O-vacancy defect near the interface of an amorphous Al₂O₃ film on amorphous InGa₃Zn₂O₈, 4.9 Å into the amorphous InGa3Zn2O8 from interface 1
functional: HISS
remark: one site in one model; a metastable level in HSE06; the glass itself may hold the carrier; a lower structure may be missing; the same calculation in HSE06 missed its lab check
(+2/+1) charge transition level above the a-InGa₃Zn₂O₈ VBM: 3.31 eV

N on O's site near the interface of amorphous HfO2 on amorphous InGa3Zn2O8, 6.4 Å into the amorphous InGa3Zn2O8 from interface 1
functional: TASK
remark: one site in one model; the same calculation in HSE06 missed its lab check
(0/-1) charge transition level above the a-InGa₃Zn₂O₈ VBM: 1.04 eV